First-principles data

- hydroxylated α-cristobalite SiO2(101) with 4.9 single silanols per nm², reaction CoCp(CO)2 → Co(C5H5)(CO)* + CO (neutral ligand's displacement), lateral cell area of 1.63 nm²: HSE06-D3(BJ)//r²SCAN+rVV10 (remark: not checked against measurements) E_ads of the unreacted molecule (negative = bound) -0.81 eV, energy change on going from the separated reactants to the separated products 1.16 eV, reaction energy at the most stable site found, from separated reactants to separated products 1.10 eV, reaction energy from separated reactants to adsorbed products, before desorption 0.96 eV, energy required to desorb the gaseous product 0.20 eV
- chlorine-passivated Si(100)-2×1 surface with one chlorine atom on each dimer atom, etch step FNO(g) → F (held as an anion, near the surface but with no covalent bond to it) + NO (near the surface, with no covalent bond to it), with none of the surface's bonds parted, where the NO is held as a cation (the first reaction of FNO near the Si-Si back bond of (*Si)2(*SiCl)SiCl), 1.18 nm² slab model: rev-vdW-DF2//r²SCAN+rVV10 (remark: not checked against measurements) adsorption energy ΔE_ads of the unreacted species (more negative = more strongly bound) -0.17 eV, ΔE_rxn from isolated reactants to product -0.23 eV
- 2×1-reconstructed clean Ge(001), reaction P(SiH3)3(g) → P(SiH3)2* + SiH3* (dissociative adsorption; the two halves go to facing atoms of two dimer rows) at whichever two nearby dimer atoms give the lowest path (bare Ge and bare Ge), lateral cell area of 2.56 nm²: RPBE//r²SCAN+rVV10 (remark: not checked against measurements) E_ads of the unreacted molecule (negative = bound) -0.14 eV, energy of reaction, from isolated reactants to product -0.35 eV, reaction energy at the most stable site found, from separated reactants to product -0.68 eV